According to r2SCAN+rVV10, Na2SnO2 in #60 has a formation energy of -1.62 eV per atom.